Calculated properties

HSE06 on r²SCAN geometries predicts that a Zn atom (bonded to 5 O; 2.88 Å from the defect) at interstitial H (charge +1; as a hydroxyl; nearest metals Ga at 2.4 Å, Zn at 2.7 Å, Zn at 2.9 Å, Zn at 2.9 Å and Ga at 3.1 Å) in low-density amorphous structure of InGaZnO₄ at 5.24 grams per cubic centimetre (remark: such values missed their lab check; a learned potential made the glass) has a ⁶⁷Zn NMR quadrupolar coupling parameter C_Q of 26.9 MHz.
LAK on r²SCAN geometries gives a Zn atom (bonded to 4 O; to 5 O without the defect; 2.69 Å from the defect) at interstitial H (charge -1; as a hydroxyl; nearest metals Zn at 2.3 Å, Ga at 2.4 Å, Zn at 2.7 Å, In at 2.8 Å and Ga at 2.8 Å) in amorphous In-Ga-Zn oxide (In:Ga:Zn = 3:1:2) (remark: such values missed their lab check; a learned potential made the glass; it may ionize in a larger cell; metals trap two of the electrons, and in HSE06 such forms are almost never as stable as charge +1; includes a lasting rearrangement of the glass) a ⁶⁷Zn NMR quadrupolar coupling parameter C_Q of 20.1 MHz.
HSE06 on r²SCAN geometries predicts that a Zn atom (bonded to 4 O; 2.09 Å from the defect) at an O vacancy (charge 0; the missing O was bonded to 1 Ga and 3 Zn; nearest metals Zn at 2.1 Å, Zn at 2.1 Å, Zn at 2.5 Å, Ga at 2.6 Å and Ga at 3.1 Å) in non-crystalline In–Ga–Zn oxide with [In]:[Ga]:[Zn] = 1:3:6 (remark: such values missed their lab check; a learned potential made the glass) has a ⁶⁷Zn NMR quadrupolar coupling parameter C_Q of 41.3 MHz.
LAK on r²SCAN geometries predicts that a Zn atom (bonded to 3 O; to 4 O without the defect; 1.66 Å from the defect) at an O vacancy (charge 0; the missing O was bonded to 1 In and 3 Zn; nearest metals Zn at 1.7 Å, Zn at 1.8 Å, Zn at 2.1 Å, In at 2.2 Å and Zn at 2.9 Å) in amorphous In-Zn oxide (In:Zn = 1:5) (remark: such values missed their lab check; a learned potential made the glass; it may ionize in a larger cell) has a ⁶⁷Zn NMR quadrupolar coupling parameter C_Q of -9.2 MHz.
LAK on r²SCAN geometries gives a Zn atom (bonded to 4 O; 2.81 Å from the defect) at an O vacancy (charge +2; the missing O was bonded to 3 In and 1 Zn; nearest metals In at 2.0 Å, In at 2.2 Å, In at 2.6 Å, Zn at 2.8 Å and Zn at 2.9 Å) in amorphous In-Zn oxide (In:Zn = 1:3) (remark: such values missed their lab check; a learned potential made the glass; includes a lasting rearrangement of the glass) a ⁶⁷Zn NMR quadrupolar coupling parameter C_Q of 13.1 MHz.
LAK on r²SCAN geometries gives a Zn atom (bonded to 4 O; 2.35 Å from the defect) at an O vacancy (charge +2; the missing O was bonded to 1 Ga and 2 Zn; nearest metals Zn at 2.0 Å, Ga at 2.1 Å, Zn at 2.3 Å, In at 3.5 Å and Ga at 3.6 Å) in non-crystalline In–Ga–Zn oxide with [In]:[Ga]:[Zn] = 4:2:3 (remark: such values missed their lab check; a learned potential made the glass) a ⁶⁷Zn NMR quadrupolar coupling parameter C_Q of 40.7 MHz.
HSE06 on r²SCAN geometries gives a Zn atom (with a share of the trapped electrons; neighbours O at 1.88, 2.01 and 2.14 Å; nearest metal Ga at 2.44 Å; 1.4 Å from the defect) at an O vacancy (charge 0; the missing O was bonded to 1 Ga and 3 Zn; nearest metals Zn at 1.4 Å, Ga at 1.6 Å, Zn at 2.0 Å, Zn at 2.0 Å and Ga at 3.1 Å) in non-crystalline In–Ga–Zn oxide with [In]:[Ga]:[Zn] = 1:3:2 (remark: such values missed their lab check; a learned potential made the glass) a ⁶⁷Zn NMR quadrupolar coupling parameter C_Q of 26.3 MHz and a quadrupolar asymmetry of 0.70.
r2SCAN predicts that a Zn atom (bonded to 4 O; 2.62 Å from the defect) at an O vacancy holding two H (charge +2; as one H on metal and a hydroxyl; the missing O was bonded to 2 Ga and 1 Zn; nearest metals Ga at 1.8 Å, Zn at 1.9 Å, Ga at 2.0 Å, Ga at 3.2 Å and Ga at 3.4 Å) in non-crystalline In–Ga–Zn oxide with [In]:[Ga]:[Zn] = 1:1:4 (remark: such values missed their lab check; a learned potential made the glass) has a ⁶⁷Zn NMR quadrupolar coupling parameter C_Q of 19.3 MHz and a quadrupolar asymmetry of 0.24.
LAK on r²SCAN geometries gives a Zn atom (bonded to 4 O; 3.58 Å from the defect) at an O vacancy (charge +2; the missing O was bonded to 1 In and 3 Zn; nearest metals Zn at 2.0 Å, Zn at 2.0 Å, Zn at 2.3 Å, In at 2.4 Å and In at 3.3 Å) in non-crystalline In–Ga–Zn oxide with [In]:[Ga]:[Zn] = 1:1:2 (remark: such values missed their lab check; a learned potential made the glass; includes a lasting rearrangement of the glass) a ⁶⁷Zn NMR quadrupolar coupling parameter C_Q of -31.9 MHz.